Computed values

## GaAs, V_As-Hᵢ pair, charge +1, spin 1/2, about Cs symmetry, nucleus: H with 1 Ga at 1.60 Å, part of the defect, 2.79 Å from the atom with the most spin
PBEsol on HSE06 geometries results
remark: this charge is never the stable one
¹H isotropic hyperfine coupling constant: 26.8 MHz
¹H dipolar hyperfine coupling T (A∥ = a_iso + 2T): 4.33 MHz
atomic spin population (Voronoi partitioning): 0.089 electrons

## Co at the Σ5 (210)[001] symmetric tilt grain boundary in fcc Rh, substituting for Rh, 3.1 solute atoms per nm²
LDA + Landauer transport results
remark: the same calculation in r2SCAN missed its lab check on pure metals' clean boundaries; what a magnetic solute adds depends strongly on the functional; may not be converged
increase in resistance-area product over the clean boundary: 0.070 fΩ m²
specific resistance (resistance × area): 0.387 fΩ m²
⟨R⟩, average electron reflection probability: 47.6 %
specific Landauer conductance (per unit area): 1.230 ×10¹⁵ S/m²

## α-cristobalite SiO2(101) with 4.9 single silanols per nm², reaction O-SiMe2(NMe2)* + H2O + H2O → O-SiMe2(OH)* + HNMe2 + H2O (co-reactant's ligand exchange; following O-H* + SiMe2(NMe2)2 → O-SiMe2(NMe2)* + HNMe2; the grafted Si is bonded to one O of the surface), 1.63 nm² cell
r²SCAN+rVV10 results
new Si-O bond length in the product: 1.66 angstrom

## free-standing (-111) slab of monoclinic (P21/c) HfO₂ with 6 cation layers, In-doped in the first subsurface cation layer, 2 In on Hf sites and 1 oxygen vacancy per 44 Å², unpassivated
one-shot HSE06 on r²SCAN+rVV10 orbitals and geometries results
remark: the same calculation in r2SCAN+rVV10 missed its lab check
segregation energy from the film's middle (negative if favorable): -0.038 eV per In

## (210) boundary between twin-related grains of MnP-type NiSi
DFT (r2SCAN) results
closest Ni-Ni approach: 2.53 angstrom
minimum Ni-Si distance: 2.25 angstrom
closest Si-Si approach: 2.56 angstrom

## the Σ27 (115)[1-10] symmetric tilt grain boundary in CsCl-type RuAl
RPBE results
remark: not checked against measurements
specific grain boundary energy: 1.543 J/m²

## H-covered Si(100)-p(2×1) with all dimers doubly occupied (one H per dimer Si), surface Si atom (bonded to 3 Si, and to N of the adsorbate; level with the adsorbate-free surface's top heavy atom) beside the adsorbed product of the step Si-H* + Hf(NEtMe)4 → Si-NEtMe* + HfH(NEtMe)3, adsorption density 0.85 nm⁻²
r²SCAN ΔSCF on r²SCAN+rVV10 geometries results
remark: the product may have lower forms
Si 2p3/2 core-level binding energy (CLBE, from the surface's pre-adsorption vacuum level, aligned to one measured peak): 104.38 eV
Si 2p3/2 chemical shift referenced to the substrate's own Si 2p3/2 line: 0.53 eV
initial-state component of the Si 2p3/2 binding energy shift with respect to the substrate line: 0.23 eV
Si 2p3/2 XPS shift due to final-state effects, measured from the substrate's own peak: 0.30 eV

## clean TiN(100) slab, N atom (in N2; bonded to N, and to Ti of the surface) of reacted N2O (split into N2 (on Ti) and O (on Ti)), adsorption density 0.86 nm⁻²
r²SCAN ΔSCF on r²SCAN+rVV10 geometries results
remark: not checked against measurements; other products may be lower
core-level N 1s binding-energy shift (relative to N bonded to N and O in gaseous N2O, after adding the adsorbate-free surface's work function): -9.49 eV
initial-state part of the N 1s shift (relative to N bonded to N and O in gaseous N2O, after adding the adsorbate-free surface's work function): -3.99 eV
final-state (screening) part of the N 1s shift (relative to N bonded to N and O in gaseous N2O, after adding the adsorbate-free surface's work function): -5.50 eV

## H⁻ production by DEA to gas-phase RuH₂(CO)₄ with RuH(CO)₄ as the neutral fragment
ωB97M-V//ωB97X-D3(BJ) results
remark: not checked against measurements
thermochemical onset at 0 K: 2.36 eV

## hydroxylated α-Al₂O₃(0001) surface (15.3 bridging OH nm⁻²), reaction O-H* + SiH2(NHtBu)2 → O-SiH2(NHtBu)* + tBuNH2 (first ligand exchange), 1.37 nm² simulation cell
transition-state theory on rev-vdW-DF2//r²SCAN+rVV10 results
remark: r2SCAN+rVV10 missed its lab check on barriers; a higher saddle may lie on the way
log k (base 10, s⁻¹) referenced to the adsorbed state, T = 100 °C: 1.3
log k (base 10, s⁻¹) referenced to the adsorbed state, T = 200 °C: 3.6
log k (base 10, s⁻¹) referenced to the adsorbed state, T = 300 °C: 5.1
log k (base 10, s⁻¹) referenced to the adsorbed state, T = 400 °C: 6.1

## cubic Al₂Y (space group Fd-3m), Al-rich by 0.2 at.%
r²SCAN + transition-state theory with r²SCAN vibrations results
remark: this method missed its lab check on diffusion in compounds; a lower path may exist
local Arrhenius slope at 300 °C, as an activation energy, of the net-transport (not tracer) diffusivity of Y: 1.15 eV
log10 D_Y (cm²/s) at 100 °C, net transport, not tracer: -20.5
log10 D_Y (cm²/s) at 300 °C, net transport, not tracer: -15.1
log10 D_Y (cm²/s) at 400 °C, net transport, not tracer: -13.6
pre-exponential factor of the net-transport (not tracer) diffusion coefficient of Y: 1e-05 cm²/s
Va of D_Y (net-transport diffusivity, not tracer): 1.18 atomic volumes

## gas-phase dissociative ionization e⁻ + SnMeI3 → SnI3⁺ + CH3 + 2 e⁻
PBE0-D3(BJ)//ωB97X-D3(BJ) results
remark: not checked against measurements
thermochemical onset at 0 K: 10.23 eV